compound, symmetry, functional, N K-edge linear dichroism [Mb], redshift of the first nitrogen K-edge peak from the conduction band onset by the Bethe-Salpeter equation [eV]
F4 H3 N1 O1, #146, BSE on r2SCAN, 26.071, 9.0